Computed values

Task: estimate the PET-OMat-S (machine-learned potential) result for Bi5As4S (Immm).
Answer: lowest Γ-point phonon frequency excluding acoustic modes (imaginary reported as negative) -101.2 cm⁻¹

Task: estimate the EAM (force field) result for WFe2Pt (I-4m2).
Answer: lowest Γ-point phonon frequency excluding acoustic modes (imaginary reported as negative) 125.5 cm⁻¹

Q: What does DFT-PBEsol give for Cu3NbO4 (I-42m)?
A: The lowest Γ-point phonon frequency excluding acoustic modes (imaginary reported as negative) is -83.83 cm⁻¹.

Q: What does PET-OMat-S (machine-learned potential) give for Zn6NPBi2 (Fm-3m)?
A: The lowest Γ-point phonon frequency excluding acoustic modes (imaginary reported as negative) is -108.5 cm⁻¹.

Q: What does DFT-PBEsol give for MgZn3Se2Te2 (Cmmm)?
A: The lowest Γ-point phonon frequency excluding acoustic modes (imaginary reported as negative) is -85.02 cm⁻¹, the optical reflectance for 589 nm light is 38.96 %, the refractive index at a wavelength of 589 nm is 4.227, the k (589 nm) is 0.616, the refractive index at a wavelength of 193 nm is 1.637 and the k (193 nm) is 2.142.

Q: What does DFT-HSE06 give for Na2NiH4 (I4/mmm)?
A: The lowest Γ-point phonon frequency excluding acoustic modes (imaginary reported as negative) is 164.8 cm⁻¹.

Task: estimate the PET-OMAD-S (machine-learned potential) result for CsRbBrI (P4/mmm).
Answer: lowest Γ-point phonon frequency excluding acoustic modes (imaginary reported as negative) 25.45 cm⁻¹

Task: estimate the MACE-MPA-0 (machine-learned potential) result for ZrRuFeAl (F-43m).
Answer: lowest Γ-point phonon frequency excluding acoustic modes (imaginary reported as negative) 180.7 cm⁻¹

Task: estimate the MACE-MPA-0 (machine-learned potential) result for LaCoGeN (P4/nmm).
Answer: lowest Γ-point phonon frequency excluding acoustic modes (imaginary reported as negative) 80.13 cm⁻¹

Task: estimate the MACE-MPA-0 (machine-learned potential) result for Pd9Ni2Te (P4/mmm).
Answer: lowest Γ-point phonon frequency excluding acoustic modes (imaginary reported as negative) 52.40 cm⁻¹

Task: estimate the PET-OMat-S (machine-learned potential) result for InMn2Rh3 (P4/mmm).
Answer: lowest Γ-point phonon frequency excluding acoustic modes (imaginary reported as negative) 98.91 cm⁻¹

Task: estimate the rVV10 result for C5H8F4N2O (C2/c) (at 0.5 GPa).
Answer: lowest Γ-point phonon frequency excluding acoustic modes (imaginary reported as negative) 46.39 cm⁻¹

Task: estimate the SevenNet-0 (machine-learned potential) result for Ru2Te3 (R-3).
Answer: lowest Γ-point phonon frequency excluding acoustic modes (imaginary reported as negative) 49.32 cm⁻¹

Task: estimate the PET-OMat-S (machine-learned potential) result for Mn5Al2C3 (R-3m).
Answer: lowest Γ-point phonon frequency excluding acoustic modes (imaginary reported as negative) 68.40 cm⁻¹

Task: estimate the PET-OMat-S (machine-learned potential) result for CoNi3Cu2 (P-3m1).
Answer: lowest Γ-point phonon frequency excluding acoustic modes (imaginary reported as negative) 111.2 cm⁻¹

Q: What does PET-OMat-S+D3(BJ) (machine-learned potential) give for C15H10O2 (P-1) (at 1 GPa)?
A: The lowest Γ-point phonon frequency excluding acoustic modes (imaginary reported as negative) is 50.51 cm⁻¹.

Task: estimate the HSE12s result for an isolated sheet of MgCl2.
Answer: lowest Γ-point phonon frequency excluding acoustic modes (imaginary reported as negative) 157.4 cm⁻¹

Q: What does DFT-PBEsol give for MgLuCu2 (Cmcm)?
A: The lowest Γ-point phonon frequency excluding acoustic modes (imaginary reported as negative) is 57.94 cm⁻¹.

Q: What does DFT-r2SCAN give for cubic antiperovskite Ba3SnO (-1.5% uniaxial strain along [001])?
A: The lowest Γ-point phonon frequency excluding acoustic modes (imaginary reported as negative) is 42.05 cm⁻¹.

Q: What does PET-OMat-S (machine-learned potential) give for Ti3NiTe6 (R-3)?
A: The lowest Γ-point phonon frequency excluding acoustic modes (imaginary reported as negative) is 73.44 cm⁻¹.

Q: What does PET-OMat-S (machine-learned potential) give for Mn4FePtNi4 (P4/m)?
A: The lowest Γ-point phonon frequency excluding acoustic modes (imaginary reported as negative) is 80.31 cm⁻¹.

Q: What does EAM (force field) give for Pt2Pd5 (C2/m)?
A: The lowest Γ-point phonon frequency excluding acoustic modes (imaginary reported as negative) is 90.05 cm⁻¹.

Q: What does PET-OMat-S (machine-learned potential) give for LuMgF5 (C2/c)?
A: The lowest Γ-point phonon frequency excluding acoustic modes (imaginary reported as negative) is 35.45 cm⁻¹.

Q: What does rVV10 give for C17Fe5PtO16 (P-1)?
A: The lowest Γ-point phonon frequency excluding acoustic modes (imaginary reported as negative) is 19.75 cm⁻¹.